{"compound": "SrZnOTe", "space_group": "P63mc", "method": "r²SCAN", "rms displacement at 298 K (Te, c) [Å]": 0.098, "rms displacement at 298 K (Te, perpendicular to c) [Å]": 0.100}
{"compound": "SrMnSbO6", "space_group": "P312", "method": "r2SCAN+U", "rms displacement at 298 K (Sr, c) [Å]": 0.082, "rms displacement at 298 K (Sr, perpendicular to c) [Å]": 0.107, "rms displacement at 298 K (Mn, c) [Å]": 0.102, "rms displacement at 298 K (Mn, perpendicular to c) [Å]": 0.079, "rms displacement at 298 K (Sb, c) [Å]": 0.090, "rms displacement at 298 K (Sb, perpendicular to c) [Å]": 0.078}
{"compound": "monoclinic Al1 B4 Bi1 Ga2 O12", "space_group": "C2", "method": "r²SCAN", "rms displacement at 298 K (O, a) [Å]": 0.079, "rms displacement at 298 K (O, b) [Å]": 0.072, "rms displacement at 298 K (O, c) [Å]": 0.074}
{"compound": "monoclinic As1 Cd1 P1 Si1", "space_group": "Cc", "method": "r²SCAN", "rms displacement at 298 K (As, a) [Å]": 0.088, "rms displacement at 298 K (As, b) [Å]": 0.089, "rms displacement at 298 K (As, c) [Å]": 0.101, "rms displacement at 298 K (P, a) [Å]": 0.088, "rms displacement at 298 K (P, b) [Å]": 0.089, "rms displacement at 298 K (P, c) [Å]": 0.086}
{"compound": "Ca2VO3", "space_group": "P-3m1", "method": "r2SCAN+U", "rms displacement at 298 K (Ca, c) [Å]": 0.068, "rms displacement at 298 K (Ca, perpendicular to c) [Å]": 0.064, "rms displacement at 298 K (V, c) [Å]": 0.062, "rms displacement at 298 K (V, perpendicular to c) [Å]": 0.062, "rms displacement at 298 K (O, c) [Å]": 0.071, "rms displacement at 298 K (O, perpendicular to c) [Å]": 0.070}
{"compound": "orthorhombic Nb1 P1 Zr1", "space_group": "Pnma", "method": "r²SCAN", "rms displacement at 298 K (P, a) [Å]": 0.065, "rms displacement at 298 K (P, b) [Å]": 0.060, "rms displacement at 298 K (P, c) [Å]": 0.065}
{"compound": "perovskite KCuF3", "space_group": "I4/mcm", "method": "r²SCAN", "rms displacement at 298 K (K, c) [Å]": 0.119, "rms displacement at 298 K (K, perpendicular to c) [Å]": 0.126, "rms displacement at 298 K (Cu, c) [Å]": 0.074, "rms displacement at 298 K (Cu, perpendicular to c) [Å]": 0.088, "rms displacement at 298 K (F, c) [Å]": 0.123, "rms displacement at 298 K (F, perpendicular to c) [Å]": 0.131}
{"compound": "triclinic Ca4 N4 Ta1", "space_group": "P-1", "method": "r²SCAN", "rms displacement at 298 K (Ca, a) [Å]": 0.087, "rms displacement at 298 K (Ca, b) [Å]": 0.090, "rms displacement at 298 K (Ca, c) [Å]": 0.090, "rms displacement at 298 K (Ta, a) [Å]": 0.064, "rms displacement at 298 K (Ta, b) [Å]": 0.069, "rms displacement at 298 K (Ta, c) [Å]": 0.068}
{"compound": "CaGe(SO4)3", "space_group": "R3c", "method": "r²SCAN", "rms displacement at 298 K (Ca, c) [Å]": 0.099, "rms displacement at 298 K (Ca, perpendicular to c) [Å]": 0.092, "rms displacement at 298 K (Ge, c) [Å]": 0.071, "rms displacement at 298 K (Ge, perpendicular to c) [Å]": 0.070, "rms displacement at 298 K (S, c) [Å]": 0.080, "rms displacement at 298 K (S, perpendicular to c) [Å]": 0.075}
{"compound": "monoclinic K2 O11 Sb4", "space_group": "C2/m", "method": "r²SCAN", "rms displacement at 298 K (K, a) [Å]": 0.182, "rms displacement at 298 K (K, b) [Å]": 0.307, "rms displacement at 298 K (K, c) [Å]": 0.203, "rms displacement at 298 K (Sb, a) [Å]": 0.066, "rms displacement at 298 K (Sb, b) [Å]": 0.070, "rms displacement at 298 K (Sb, c) [Å]": 0.068}
{"compound": "triclinic Be8 Na6 O11", "space_group": "P-1", "method": "r²SCAN", "rms displacement at 298 K (Na, a) [Å]": 0.123, "rms displacement at 298 K (Na, b) [Å]": 0.131, "rms displacement at 298 K (Na, c) [Å]": 0.149, "rms displacement at 298 K (Be, a) [Å]": 0.094, "rms displacement at 298 K (Be, b) [Å]": 0.082, "rms displacement at 298 K (Be, c) [Å]": 0.095}
{"compound": "CaMg2Ga2N4", "space_group": "Cm", "method": "r²SCAN", "rms displacement at 298 K (Ca, a) [Å]": 0.085, "rms displacement at 298 K (Ca, b) [Å]": 0.092, "rms displacement at 298 K (Ca, c) [Å]": 0.079, "rms displacement at 298 K (Mg, a) [Å]": 0.076, "rms displacement at 298 K (Mg, b) [Å]": 0.070, "rms displacement at 298 K (Mg, c) [Å]": 0.075}
{"compound": "rhombohedral Bi2 Se4 Sr1", "space_group": "R-3m", "method": "r2SCAN+rVV10", "rms displacement at 298 K (Sr, c) [Å]": 0.113, "rms displacement at 298 K (Sr, perpendicular to c) [Å]": 0.094, "rms displacement at 298 K (Bi, c) [Å]": 0.127, "rms displacement at 298 K (Bi, perpendicular to c) [Å]": 0.107, "rms displacement at 298 K (Se, c) [Å]": 0.113, "rms displacement at 298 K (Se, perpendicular to c) [Å]": 0.100}
{"compound": "rhombohedral Cl1 Cu1 O2 Sr2", "space_group": "R-3m", "method": "r²SCAN", "rms displacement at 298 K (Sr, c) [Å]": 0.118, "rms displacement at 298 K (Sr, perpendicular to c) [Å]": 0.096, "rms displacement at 298 K (Cu, c) [Å]": 0.098, "rms displacement at 298 K (Cu, perpendicular to c) [Å]": 0.120, "rms displacement at 298 K (O, c) [Å]": 0.103, "rms displacement at 298 K (O, perpendicular to c) [Å]": 0.111}
{"compound": "Cu2HgSiTe2Se2", "space_group": "C2", "method": "r2SCAN+rVV10", "rms displacement at 298 K (Si, a) [Å]": 0.098, "rms displacement at 298 K (Si, b) [Å]": 0.101, "rms displacement at 298 K (Si, c) [Å]": 0.100, "rms displacement at 298 K (Te, a) [Å]": 0.114, "rms displacement at 298 K (Te, b) [Å]": 0.109, "rms displacement at 298 K (Te, c) [Å]": 0.107}
{"compound": "BaIn2O4", "space_group": "Pnma", "method": "r²SCAN", "rms displacement at 298 K (Ba, a) [Å]": 0.073, "rms displacement at 298 K (Ba, b) [Å]": 0.070, "rms displacement at 298 K (Ba, c) [Å]": 0.083, "rms displacement at 298 K (In, a) [Å]": 0.069, "rms displacement at 298 K (In, b) [Å]": 0.063, "rms displacement at 298 K (In, c) [Å]": 0.066}
{"compound": "orthorhombic As4 In2 Sr3", "space_group": "Pnnm", "method": "r2SCAN+rVV10", "rms displacement at 298 K (As, a) [Å]": 0.110, "rms displacement at 298 K (As, b) [Å]": 0.091, "rms displacement at 298 K (As, c) [Å]": 0.089}
{"compound": "monoclinic Ag1 La1 Se2", "space_group": "P2_1/c", "method": "r2SCAN+rVV10", "rms displacement at 298 K (Ag, a) [Å]": 0.129, "rms displacement at 298 K (Ag, b) [Å]": 0.130, "rms displacement at 298 K (Ag, c) [Å]": 0.140, "rms displacement at 298 K (La, a) [Å]": 0.103, "rms displacement at 298 K (La, b) [Å]": 0.091, "rms displacement at 298 K (La, c) [Å]": 0.095}
{"compound": "LiAuS", "space_group": "Fddd", "method": "r²SCAN", "rms displacement at 298 K (Li, a) [Å]": 0.170, "rms displacement at 298 K (Li, b) [Å]": 0.177, "rms displacement at 298 K (Li, c) [Å]": 0.163, "rms displacement at 298 K (Au, a) [Å]": 0.135, "rms displacement at 298 K (Au, b) [Å]": 0.147, "rms displacement at 298 K (Au, c) [Å]": 0.146}
{"compound": "monoclinic Al1 Cr1 O8 W2", "space_group": "P2/c", "method": "r2SCAN+U", "rms displacement at 298 K (Al, a) [Å]": 0.058, "rms displacement at 298 K (Al, b) [Å]": 0.063, "rms displacement at 298 K (Al, c) [Å]": 0.062, "rms displacement at 298 K (Cr, a) [Å]": 0.053, "rms displacement at 298 K (Cr, b) [Å]": 0.053, "rms displacement at 298 K (Cr, c) [Å]": 0.055}
{"compound": "orthorhombic Al1 Ba2 Sc1 Se5", "space_group": "Cmc2_1", "method": "r2SCAN+rVV10", "rms displacement at 298 K (Al, a) [Å]": 0.097, "rms displacement at 298 K (Al, b) [Å]": 0.105, "rms displacement at 298 K (Al, c) [Å]": 0.113, "rms displacement at 298 K (Se, a) [Å]": 0.097, "rms displacement at 298 K (Se, b) [Å]": 0.106, "rms displacement at 298 K (Se, c) [Å]": 0.109}
{"compound": "K2MnV2O7", "space_group": "P-421m", "method": "r2SCAN+U", "rms displacement at 298 K (K, c) [Å]": 0.141, "rms displacement at 298 K (K, perpendicular to c) [Å]": 0.163, "rms displacement at 298 K (Mn, c) [Å]": 0.146, "rms displacement at 298 K (Mn, perpendicular to c) [Å]": 0.104, "rms displacement at 298 K (V, c) [Å]": 0.111, "rms displacement at 298 K (V, perpendicular to c) [Å]": 0.103}
{"compound": "rhombohedral Ag1 In4 Sb1 Se8", "space_group": "R3m", "method": "r2SCAN+rVV10", "rms displacement at 298 K (Se, c) [Å]": 0.134, "rms displacement at 298 K (Se, perpendicular to c) [Å]": 0.127}
{"compound": "post-perovskite CaRuO3", "method": "r²SCAN", "rms displacement at 298 K (O, a) [Å]": 0.069, "rms displacement at 298 K (O, b) [Å]": 0.073, "rms displacement at 298 K (O, c) [Å]": 0.069}
{"compound": "Ga-1212 (Sr2YCu2GaO7)", "method": "r²SCAN", "rms displacement at 298 K (Sr, a) [Å]": 0.076, "rms displacement at 298 K (Sr, b) [Å]": 0.093, "rms displacement at 298 K (Sr, c) [Å]": 0.091, "rms displacement at 298 K (Y, a) [Å]": 0.071, "rms displacement at 298 K (Y, b) [Å]": 0.068, "rms displacement at 298 K (Y, c) [Å]": 0.067}
{"compound": "orthorhombic Dy2TiO5", "method": "r²SCAN", "rms displacement at 298 K (Dy, a) [Å]": 0.066, "rms displacement at 298 K (Dy, b) [Å]": 0.059, "rms displacement at 298 K (Dy, c) [Å]": 0.064, "rms displacement at 298 K (Ti, a) [Å]": 0.058, "rms displacement at 298 K (Ti, b) [Å]": 0.059, "rms displacement at 298 K (Ti, c) [Å]": 0.059}
{"compound": "trigonal ordered Ge0.25Si0.75O2", "space_group": "P3_221", "method": "r²SCAN", "rms displacement at 298 K (Ge, c) [Å]": 0.071, "rms displacement at 298 K (Ge, perpendicular to c) [Å]": 0.079, "rms displacement at 298 K (Si, c) [Å]": 0.072, "rms displacement at 298 K (Si, perpendicular to c) [Å]": 0.078, "rms displacement at 298 K (O, c) [Å]": 0.101, "rms displacement at 298 K (O, perpendicular to c) [Å]": 0.106}
{"compound": "BeB2C2", "space_group": "Pmmn", "method": "r²SCAN", "rms displacement at 298 K (C, a) [Å]": 0.050, "rms displacement at 298 K (C, b) [Å]": 0.074, "rms displacement at 298 K (C, c) [Å]": 0.050}
{"compound": "tetragonal LiIO3", "method": "r²SCAN", "rms displacement at 298 K (Li, c) [Å]": 0.123, "rms displacement at 298 K (Li, perpendicular to c) [Å]": 0.161, "rms displacement at 298 K (I, c) [Å]": 0.120, "rms displacement at 298 K (I, perpendicular to c) [Å]": 0.119, "rms displacement at 298 K (O, c) [Å]": 0.159, "rms displacement at 298 K (O, perpendicular to c) [Å]": 0.162}
{"compound": "monoclinic Nb1 O4 V1", "space_group": "P2/c", "method": "r2SCAN+U", "rms displacement at 298 K (O, a) [Å]": 0.074, "rms displacement at 298 K (O, b) [Å]": 0.073, "rms displacement at 298 K (O, c) [Å]": 0.071}
{"compound": "orthorhombic Cu3 S2 Se2 Ta1", "space_group": "Cmm2", "method": "r²SCAN", "rms displacement at 298 K (Cu, a) [Å]": 0.118, "rms displacement at 298 K (Cu, b) [Å]": 0.123, "rms displacement at 298 K (Cu, c) [Å]": 0.121, "rms displacement at 298 K (Ta, a) [Å]": 0.077, "rms displacement at 298 K (Ta, b) [Å]": 0.080, "rms displacement at 298 K (Ta, c) [Å]": 0.079}
{"compound": "tetragonal Cs1 In3", "space_group": "I-4m2", "method": "r²SCAN", "rms displacement at 298 K (Cs, c) [Å]": 0.172, "rms displacement at 298 K (Cs, perpendicular to c) [Å]": 0.185, "rms displacement at 298 K (In, c) [Å]": 0.133, "rms displacement at 298 K (In, perpendicular to c) [Å]": 0.143}